Computed values

RhRu4 (No. 166)
functional: WC
electronic DOS in a window of about ±0.2 eV centered on the Fermi energy: 1.073 states/eV per atom

B2CSiZn (No. 31)
functional: GGA-PBE
electronic DOS in a window of about ±0.2 eV centered on the Fermi energy: 0.110 states/eV per atom

AgAlCu2 (No. 216)
functional: GGA-PBEsol
electronic DOS in a window of about ±0.2 eV centered on the Fermi energy: 0.263 states/eV per atom
avg. Fermi velocity vF: 12.50 10⁵ m/s

Pd (Fm-3m)
functional: SCAN
electronic DOS in a window of about ±0.2 eV centered on the Fermi energy: 2.033 states/eV per atom
avg. Fermi velocity vF: 2.990 10⁵ m/s
GH: 42.83 GPa
isotropic Young's modulus in the Voigt–Reuss–Hill (VRH) scheme: 119.7 GPa
elastic tensor component C11: 223.9 GPa
elastic tensor component C12: 178.7 GPa
lab value: shear modulus 43 GPa (polycrystal, 298 K, coarse-grained, ultrasonic), Young's modulus 117 GPa (fcc), C11 227.1 GPa (fcc, 298 K), C12 177.1 GPa (single crystal, 293 K, ultrasonic)

CCd3Te (No. 47), at 4 GPa
functional: LDA (VWN)
electronic DOS in a window of about ±0.2 eV centered on the Fermi energy: 0.240 states/eV per atom

C2NbTa (No. 166), -3% equibiaxial strain in (0001)
functional: GGA-PBEsol
electronic DOS in a window of about ±0.2 eV centered on the Fermi energy: 0.338 states/eV per atom
avg. Fermi velocity vF: 7.636 10⁵ m/s

Al5Cu3Zn2 (No. 8)
functional: LDA
electronic DOS in a window of about ±0.2 eV centered on the Fermi energy: 0.250 states/eV per atom

CuInPd (No. 156), at the lattice parameters of AuCuIn
functional: LDA
electronic DOS in a window of about ±0.2 eV centered on the Fermi energy: 0.381 states/eV per atom
avg. Fermi velocity vF: 8.262 10⁵ m/s

Au4InSn (C2)
functional: GGA-PBE
electronic DOS in a window of about ±0.2 eV centered on the Fermi energy: 0.307 states/eV per atom

Ag3Al2Ni3 (No. 25), -1% equibiaxial strain in (001)
functional: LDA
electronic DOS in a window of about ±0.2 eV centered on the Fermi energy: 0.498 states/eV per atom
E(ε) − E(0): 1.757 meV/atom
average in-plane stress (σxx + σyy)/2 (tensile > 0): -2.227 GPa

Ir3Ni2RuSi3 (No. 156), -2% strain applied along the [0001] axis
functional: GGA-PBEsol
electronic DOS in a window of about ±0.2 eV centered on the Fermi energy: 0.686 states/eV per atom
E(ε) − E(0): 2.898 meV/atom
longitudinal stress in uniaxial tension (+) or compression (−): -3.045 GPa

FHSc (No. 216)
functional: rSCAN
electronic DOS in a window of about ±0.2 eV centered on the Fermi energy: 0.576 states/eV per atom
avg. Fermi velocity vF: 3.004 10⁵ m/s